Simulation summary

At the PET-OMat-S+D3(BJ) (machine-learned potential) level, ordered In0.125Ga0.625Al0.25Sb (Cm, no. 8) shows a lowest optical-branch frequency at the BZ center (negative for an imaginary mode) of 26.54 cm^-1.
According to PBE, BaS (P6_3/mmc, no. 194) (starting from the NiAs-type structure) has a ΔE relative to the B1 phase of 102.9 meV/atom.